crystal & system & theory & remark & result \\
\hline
amorphous HfO$_{2}$ with an OH density of 6.7 nm⁻², functionalized through Ru(chd)(CO)$_{3}$ → Ru(chd)(CO)$_{2}$* + CO, chd = cyclohexadiene & reaction Ru(chd)(CO)2* + H2 → Ru(chd)(CO)(H2)* + CO, 1.19 nm² supercell, gas pressure 10 Pa & transition-state theory on optB88-vdW//r²SCAN+rVV10 & not checked against measurements; one patch of a glass that a learned potential made; with estimated vibrations & log₁₀ of the net reaction rate per surface site (s⁻¹) at 150 °C, side reactions ignored -14.0; log₁₀ of the net reaction rate per surface site (s⁻¹) at 250 °C, side reactions ignored -10.7; log₁₀ of the net reaction rate per surface site (s⁻¹) at 350 °C, side reactions ignored -8.4; log₁₀ of the net reaction rate per surface site (s⁻¹) at 450 °C, side reactions ignored -6.8 \\
clean NiSi(010) (Pnma setting, b the shortest axis) & reaction HfCp(NMe2)3 → Hf(C5H5)(NMe2)2* + NMe2* (with further changes of bonds; HfCp(NMe2)3 = (cyclopentadienyl)tris(dimethylamido)hafnium), 1.13 nm² supercell, gas pressure 10 Pa & transition-state theory on optB88-vdW//r²SCAN+rVV10 & r2SCAN+rVV10 missed its lab check on sticking probabilities; crowded by its periodic images; other bonds change too; the product can fall back, so it assumes a further step that takes 1 s; the slab has a lower form & log₁₀ of the net reaction rate per surface site (s⁻¹) at 150 °C, side reactions ignored -2.5; log₁₀ of the net reaction rate per surface site (s⁻¹) at 250 °C, side reactions ignored -3.6; log₁₀ of the net reaction rate per surface site (s⁻¹) at 350 °C, side reactions ignored -6.3; log₁₀ of the net reaction rate per surface site (s⁻¹) at 450 °C, side reactions ignored -8.2 \\
OH-terminated amorphous SiO$_{2}$ (4.1 OH nm⁻²) & reaction [C2H3O2]* + Mo(MeCp)(CO)2(NO) → [C2H3O2]Mo(MeCp)(CO)(NO)* + CO (Mo(MeCp)(CO)2(NO) = dicarbonyl(methylcyclopentadienyl)(nitrosyl)molybdenum) at a full inhibitor layer of acetic acid (bound by AcOH + OH* → C2H3O2* + H2O; 3.4 per nm²), less one molecule per cell,, 1.45 nm² supercell, gas pressure 10 Pa & transition-state theory on rev-vdW-DF2//r²SCAN+rVV10 & not checked against measurements; from a constrained structure, not a true saddle; one patch of a glass that a learned potential made; the separated products may be too high; the slab has a lower form; with estimated vibrations & log₁₀ of the net reaction rate per surface site (s⁻¹) at 150 °C, side reactions ignored -13.4; log₁₀ of the net reaction rate per surface site (s⁻¹) at 250 °C, side reactions ignored -11.2; log₁₀ of the net reaction rate per surface site (s⁻¹) at 350 °C, side reactions ignored -9.6 \\
Co (0001), bare & reaction Mo(PhEt)2 → C16H19Mo* + H* (by C-H scission; Mo(PhEt)2 = bis(ethylbenzene)molybdenum), 1.47 nm² supercell, gas pressure 10 Pa & transition-state theory on r²SCAN+rVV10 & this method missed its lab check on sticking probabilities; a higher saddle may lie on the way; a lower path may exist; a structure isn't fully relaxed; the adsorbed molecule has a nearly broken bond; with estimated vibrations & log₁₀ of the net reaction rate per surface site (s⁻¹) at 150 °C, side reactions ignored 4.2; log₁₀ of the net reaction rate per surface site (s⁻¹) at 250 °C, side reactions ignored 4.1; log₁₀ of the net reaction rate per surface site (s⁻¹) at 350 °C, side reactions ignored 4.1; log₁₀ of the net reaction rate per surface site (s⁻¹) at 450 °C, side reactions ignored 4.0 \\